First-principles data

compound & space group & case & theory & remark & result \\
\hline
InGaSeTe & C2 & (100) slab, slab thickness = 4.2 Å & PBE & - & IP 5.29 eV \\
Pd$_2$Ni$_3$ & C2/m & (100) slab, slab thickness = 11.2 Å & PET-OMat-S (machine-learned potential) & - & surface energy per unit area 1.90 J/m^2 \\
Ni$_2$AuInBi & P3m1 & neutral Bi antisite on the Ni site (next to 3 Au, 3 Bi, 2 In and 3 Ni), simulation box of 30 atoms & PBEsol & - & near-Fermi-level density of states (DOS, window half-width ≈ 0.4 eV) 0.460 states/eV per atom \\
TaNbAsP & Imm2 & (010) slab, slab thickness = 3.4 Å & PW91 & - & IP 4.89 eV \\
Y$_3$ScGaInN$_6$ & Cm & - & PET-MAD-S 1.6 (machine-learned potential) & - & elastic-constant Debye temperature T$_D$ 415.3 K \\
Co$_2$ZrSi$_2$ & I4/mmm & (100) slab, slab thickness = 5.6 Å & SevenNet-l3i5 (machine-learned potential) & - & surface energy per unit area 2.17 J/m^2 \\
Fe$_3$NiB$_2$ & Fmm2 & (110) slab, slab thickness = 3.5 Å & PBE & - & magnetization M 1.09 Bohr magnetons per atom \\
vanadium monoselenide (VSe) & P6$_3$/mmc & (11$\bar{2}$0) slab, slab thickness = 3.6 Å & r2SCAN+rVV10 & not the ground state; doubtful: it includes the strain energy of another functional's geometry & surface energy per unit area 0.64 J/m^2 \\